Computed values

- BaSrCl4 (space group No. 166): r2SCAN (remark: doubtful) electron effective mass 0.91 m_e
- HfZr3Se8 (space group No. 166), two-dimensional (2D) nanosheet, 3 layers thick: rVV10 electron effective mass 0.35 m_e
- Mg6SeSTe4 (space group Cm): r2SCAN electron effective mass 0.22 m_e
- CaLi4As2 (space group No. 12): r2SCAN (remark: doubtful) electron effective mass 0.41 m_e
- P4Se3S3 (space group No. 4): PBEsol+D3 electron effective mass 1.06 m_e
- CdMg2S2Se (space group No. 8): GLLB-SC electron effective mass 0.23 m_e
- Zn2PBr (space group No. 122): PBEsol electron effective mass 0.15 m_e
- Ba3SrSnS5 (space group No. 8): PBEsol (remark: doubtful) electron effective mass 0.45 m_e
- SnAt2 (space group P63mc), sheet, 2 layers: r2SCAN electron effective mass 0.19 m_e
- Ba3SrSe3Te (space group No. 47): r2SCAN (remark: doubtful) electron effective mass 0.40 m_e
- PbSn4S5 (space group No. 79): r2SCAN+SOC (remark: doubtful: the gap is so narrow that the bands may be inverted) electron effective mass 0.10 m_e
- cadmium metastannate (space group No. 11): LDA electron effective mass 0.19 m_e
- LuInI6 (space group No. 5), two-dimensional (2D) nanosheet, 1 monolayer: r2SCAN+D3(BJ) (remark: doubtful) electron effective mass 1.19 m_e
- Zn2InAsN4 (space group No. 31): mBEEF electron effective mass 0.15 m_e
- Ba2MgF6 (space group No. 164): HSE12+SOC electron effective mass 0.83 m_e
- Ga2Al3PAs4 (space group No. 44): PBEsol (remark: doubtful: it relaxed to a cell whose proportions differ from the given one's by over 8%) electron effective mass 0.13 m_e
- BaSrLaFeO6 (space group No. 216): PBEsol (remark: not the ground state) electron effective mass 0.95 m_e
- Cd6SO5 (space group No. 146): r2SCAN electron effective mass 0.08 m_e
- Cs2HgClBr3 (space group No. 71): BEEF-vdW electron effective mass 0.56 m_e
- Mg2TaN3 (space group No. 12): HSE06 electron effective mass 0.39 m_e
- BeAg2SiSe4 (space group No. 82): LAK electron effective mass 0.19 m_e
- Sr4CaS5 (space group No. 139): BLYP (remark: doubtful) electron effective mass 0.44 m_e
- InAl2Ga2Sb5 (space group No. 44): r2SCAN+D4 electron effective mass 0.05 m_e
- ScBiSb2Se6 (space group Cm): HSE06+D3 electron effective mass 0.32 m_e